formula; space group; case; experiment; theory; remark; result
cubic ScZrZn2; Fm-3m; -; -; DFT-LDA; -; bulk modulus 107 GPa
orthorhombic Ca2ZrO4; Pbam; (100) surface, 11.4 Å film; -; r2SCAN+D3(BJ)-ATM; -; ionization energy 5.9 eV
tetragonal ordered Mg0.5Zn0.25Cd0.25Te; I-4; -; -; hybrid DFT (HSE06); -; calculated band gap 2.5 eV
ScCu4In3O8; P2/m; neutral In vacancy (site 2 of 3), 32-atom cell, from the pure elements; -; hybrid DFT (HSE06); doubtful: it includes the strain energy of another functional's geometry; formation energy 7.4 eV
orthorhombic ordered La2AsTe0.5S0.5; Imma; (110) surface, 9.2 Å film; -; DFT (r2SCAN); -; work function 2.8 eV
monoclinic SrCuInS3; P21/m; -; -; DFT (PBEsol); -; volume 21 Å³/atom
hexagonal La3CoAl3Sn2; P-62m; (10-10) surface, 19.2 Å film; -; HSE12s; doubtful: it includes the strain energy of another functional's geometry; surface energy 0.9 J/m2
tetragonal MgLaPdSi2; I-4m2; As-for-Si substitution, 1 in 10; -; DFT (r2SCAN); -; "lattice constant a 4.233 Å; lattice constant c 10.85 Å; mean distance from the doped site to its 5 nearest neighbours 2.659 Å; change in volume per atom 0.517 %"
CsCuCdSe2; Cmme; -; -; r2SCAN+rVV10; -; formation energy -0.8 eV/atom
BiSF; Pnma; neutral F interstitial, 24-atom cell; -; GW (G0W0 from r2SCAN); -; calculated gap between filled and empty levels 1.320 eV
trigonal InGa2PAs2; P3m1; neutral vacancy on the As sublattice (next to 4 In), 36-atom cell, from the pure elements; -; DFT (r2SCAN); -; formation energy 2.0 eV
hexagonal ScV2B6; P6/mmm; -; -; hybrid DFT (HSE06); -; calculated band gap 0.0 eV
tetragonal NaAcPb2S4; I4/mmm; -; -; hybrid DFT (HSE06); -; "calculated smallest direct gap 1.423 eV; hole mass (harmonic mean over directions) 0.164 m_e"
HgO; C2/c; neutral Hg vacancy, 36-atom cell; undoped HgO (Pnma): band gap 2.19 eV (photoconductivity); HSE06+D3(BJ); -; "calculated widest gap near the Fermi level 1.841 eV; calculated gap between filled and empty levels 1.841 eV"
CaSnO3; R-3; (10-11) surface, 18.2 Å film; -; rigid-ion Morse (force field); doubtful: the cell isn't fully relaxed; surface energy 1.7 J/m2
CaAu2Zn2Ga2; R-3m; -; -; DFT (r2SCAN); -; "lattice constant a 4.370 Å; lattice constant c 24.43 Å"